DFT results

| crystal | case | functional | remark | result |
|---|---|---|---|---|
| amorphous SiO2 with 4.1 OH per nm² | reaction O-H* + WCl5 → O-WCl4* + HCl at a full inhibitor layer of bis(dimethylamino)dimethylsilane (bound by SiMe2(NMe2)2 + H* → SiC4H12N* + C2H7N; 2.1 per nm²), 1.45 nm² cell, gas at 10 Pa | transition-state theory on optB88-vdW//r²SCAN+rVV10 | not checked against measurements; an unconfirmed saddle; one patch of a glass that a learned potential made; the slab has a lower form; with estimated vibrations | log10 of the net rate per site in s⁻¹, ignoring competing reactions (250 °C) -0.1; log10 of the net rate per site in s⁻¹, ignoring competing reactions (400 °C) -0.1; log10 of the net rate per site in s⁻¹, ignoring competing reactions (550 °C) -0.1 |
| clean molybdenum (110) surface | reaction MoOF4 → MoOF3* + F* at a full inhibitor layer of butanethiol (bound by BuSH → C4H9S* + ½ H2; 5.9 per nm²), at a gas pressure of 10 Pa, in a 1.54 nm² simulation cell | transition-state theory on optB88-vdW//r²SCAN+rVV10 | not checked against measurements; from a constrained structure, not a true saddle; its electronic state is in doubt; the adsorbed precursor is ionized, so this holds only at about one per cell; the inhibitors move aside, over an unknown barrier; the product can fall back, so it assumes a further step that takes 1 s; the top may be a constrained point on the way into the layer; with estimated vibrations | log10 of the net rate per site in s⁻¹, ignoring competing reactions (250 °C) -6.6; log10 of the net rate per site in s⁻¹, ignoring competing reactions (400 °C) -5.3; log10 of the net rate per site in s⁻¹, ignoring competing reactions (550 °C) -6.4 |
| a-Si$_{3}$N$_{4}$ slab terminated by NH$_{2}$ (4.3 nm⁻²) and NH (4.3 nm⁻²) | reaction [C5H7O2]* + RuO4 → [C5H7O2]O2RuO2* at a full inhibitor layer of acetylacetone (enol) (bound by Hacac + NH2* → C5H7O2* + NH3; 3.4 per nm²), less one molecule per cell,, at a gas pressure of 10 Pa, in a 1.16 nm² simulation cell | transition-state theory on HSE06-D3(BJ)//r²SCAN+rVV10 | not checked against measurements; an unconfirmed saddle; its edge-sharing tetrahedra may be unusually reactive; one patch of a glass that a learned potential made; the product can fall back, so it assumes a further step that takes 1 s; the slab has a lower form; with estimated vibrations | log10 of the net rate per site in s⁻¹, ignoring competing reactions (150 °C) 2.4; log10 of the net rate per site in s⁻¹, ignoring competing reactions (250 °C) 2.0; log10 of the net rate per site in s⁻¹, ignoring competing reactions (350 °C) 1.8 |
| clean ruthenium (0001) surface | reaction Ru(cymene)(chd) → Ru(cymene)* + chd* (Ru(cymene)(chd) = (1,3-cyclohexadiene)(p-cymene)ruthenium) at a full inhibitor layer of butanethiol (bound by BuSH → C4H9S* + ½ H2; 5.7 per nm²), less one molecule per cell,, at a gas pressure of 10 Pa, in a 1.57 nm² simulation cell | transition-state theory on optB88-vdW//r²SCAN+rVV10 | not checked against measurements; from a constrained structure, not a true saddle; the final products' energy is unknown; with estimated vibrations | log10 of the net rate per site in s⁻¹, ignoring competing reactions (150 °C) -63.3; log10 of the net rate per site in s⁻¹, ignoring competing reactions (250 °C) -51.7; log10 of the net rate per site in s⁻¹, ignoring competing reactions (350 °C) -43.9 |
| amorphous Al$_{2}$O$_{3}$ with 7.2×10¹⁴ OH/cm² | reaction O-[C3H9Si]* + MoOF4 → O-MoOF3* + [C3H9Si]F at a full inhibitor layer of (dimethylamino)trimethylsilane (bound by SiMe3(NMe2) + H* → SiC3H9* + C2H7N; 2.7 per nm²), at a gas pressure of 10 Pa, in a 1.11 nm² simulation cell | transition-state theory on r²SCAN+rVV10 | not checked against measurements; an unconfirmed saddle; one patch of a glass that a learned potential made; the slab has a lower form; with estimated vibrations | log10 of the net rate per site in s⁻¹, ignoring competing reactions (250 °C) -3.0; log10 of the net rate per site in s⁻¹, ignoring competing reactions (400 °C) -2.6; log10 of the net rate per site in s⁻¹, ignoring competing reactions (550 °C) -2.3 |
| amorphous HfO$_{2}$ with 6.7×10¹⁴ OH/cm² | reaction [C5H7O2]* + Hf(OtBu)4 → OtBu* + [C5H7O2]Hf(OtBu)3* (Hf(OtBu)4 = tetrakis(tert-butoxo)hafnium) at a full inhibitor layer of acetylacetone (enol) (bound by Hacac + OH* → C5H7O2* + H2O; 3.3 per nm²), at a gas pressure of 10 Pa, in a 1.19 nm² simulation cell | transition-state theory on r²SCAN+rVV10 | not checked against measurements; a higher saddle may lie on the way; a product has no bond to the surface, and might desorb; an unconfirmed saddle; crowded by its periodic images; one patch of a glass that a learned potential made; with estimated vibrations | log10 of the net rate per site in s⁻¹, ignoring competing reactions (150 °C) -37.4; log10 of the net rate per site in s⁻¹, ignoring competing reactions (250 °C) -31.8; log10 of the net rate per site in s⁻¹, ignoring competing reactions (350 °C) -28.1 |
| Cu native-oxide surrogate, Cu$_{2}$O(100) with 5.6 bridging OH per square nanometer | reaction O-H* + Hf(MeCp)2Me(OMe) → O-Hf(MeCp)2(OMe)* + CH4 (Hf(MeCp)2Me(OMe) = methoxo(methyl)bis(methylcyclopentadienyl)hafnium), at a gas pressure of 10 Pa, in a 1.43 nm² simulation cell | transition-state theory on rev-vdW-DF2//r²SCAN+rVV10 | this method missed its lab check on sticking probabilities; with estimated vibrations | log10 of the net rate per site in s⁻¹, ignoring competing reactions (150 °C) -4.1; log10 of the net rate per site in s⁻¹, ignoring competing reactions (250 °C) -4.0; log10 of the net rate per site in s⁻¹, ignoring competing reactions (350 °C) -4.0; log10 of the net rate per site in s⁻¹, ignoring competing reactions (450 °C) -3.9 |
| clean TiSi$_{2}$(001) with the C54 structure | reaction Hf(NMe2)4 → C8H23HfN4* + H* (by C-H scission; Hf(NMe2)4 = tetrakis(dimethylamido)hafnium) at a full inhibitor layer of pyridine (bound by pyridine → C5H4N* + H*; 3.8 per nm²), less one molecule per cell,, at a gas pressure of 10 Pa, in a 1.57 nm² simulation cell | transition-state theory on rev-vdW-DF2//r²SCAN+rVV10 | not checked against measurements; assumes that the H is carried off; from a constrained structure, not a true saddle; its electronic state is in doubt; the slab has a lower form; with estimated vibrations | log10 of the net rate per site in s⁻¹, ignoring competing reactions (150 °C) -19.5; log10 of the net rate per site in s⁻¹, ignoring competing reactions (250 °C) -17.1; log10 of the net rate per site in s⁻¹, ignoring competing reactions (350 °C) -15.5 |
| bare TiN(100) surface | reaction Ru(tmm)(CO)3 → Ru(tmm)(CO)2* + CO* (Ru(tmm)(CO)3 = tricarbonyl(trimethylenemethane)ruthenium) at a full inhibitor layer of hexanethiol (bound by HexSH → C6H13S* + ½ H2; 5.6 per nm²), at a gas pressure of 10 Pa, in a 1.78 nm² simulation cell | transition-state theory on rev-vdW-DF2//r²SCAN+rVV10 | not checked against measurements; from a constrained structure, not a true saddle; its electronic state is in doubt; other bonds change too; the final products' energy is unknown; with estimated vibrations | log10 of the net rate per site in s⁻¹, ignoring competing reactions (150 °C) -87.1; log10 of the net rate per site in s⁻¹, ignoring competing reactions (250 °C) -70.9; log10 of the net rate per site in s⁻¹, ignoring competing reactions (350 °C) -59.9 |
| clean tungsten (110) surface | reaction [C4H9N]H* + Hf(NMe2)4 → [C4H9N]Hf(NMe2)3* + HNMe2 (Hf(NMe2)4 = tetrakis(dimethylamido)hafnium) at a full inhibitor layer of butylamine (bound by BuNH2 → C4H10N* + ½ H2; 6.1 per nm²), less one molecule per cell,, at a gas pressure of 10 Pa, in a 1.48 nm² simulation cell | transition-state theory on r²SCAN+rVV10 | not checked against measurements; from a constrained structure, not a true saddle; the final products' energy is unknown; with estimated vibrations | log10 of the net rate per site in s⁻¹, ignoring competing reactions (150 °C) -80.8; log10 of the net rate per site in s⁻¹, ignoring competing reactions (250 °C) -66.7; log10 of the net rate per site in s⁻¹, ignoring competing reactions (350 °C) -57.0 |
| clean copper (100) surface | reaction Hf(NEtMe)4 → Hf(NEtMe)3* + NEtMe* (Hf(NEtMe)4 = tetrakis(ethylmethylamido)hafnium), at a gas pressure of 10 Pa, in a 1.01 nm² simulation cell | transition-state theory on optB88-vdW//r²SCAN+rVV10 | r2SCAN+rVV10 missed its lab check on sticking probabilities; crowded by its periodic images; the product can fall back, so it assumes a further step that takes 1 s | log10 of the net rate per site in s⁻¹, ignoring competing reactions (150 °C) 3.9; log10 of the net rate per site in s⁻¹, ignoring competing reactions (250 °C) 2.0; log10 of the net rate per site in s⁻¹, ignoring competing reactions (350 °C) -1.1; log10 of the net rate per site in s⁻¹, ignoring competing reactions (450 °C) -3.4 |